When a surface Ir atom (bonded to H and 9 Ir; level with the adsorbate-free surface's top heavy atom; one of 6 alike) beside reacted RuCp2 (split into C10H8Ru (on Ir) and 2 × H (on Ir)) on clean Ir(111) (0.98 nm⁻² coverage) is calculated with r2SCAN+rVV10 (remark: other products may be lower), the bond length Ir-H is 1.89 Å, the shortest bond length Ir-Ir is 2.64 Å and the longest bond length Ir-Ir is 2.77 Å.